First-principles data

RPBE//rev-vdW-DF2 run on MoI* + * → Mo* + I* on Mo(110), with * a surface site finished: ETS − EIS, with the adsorbed reactant as initial state = 0.11 eV
rev-vdW-DF2 run on CHCHCCHO(a) → CHCHCCO(a) + H(a) on the Ru(101̄5) facet (remark: this method missed its lab check) finished: ETS − EIS, with the adsorbed reactant as initial state = 0.73 eV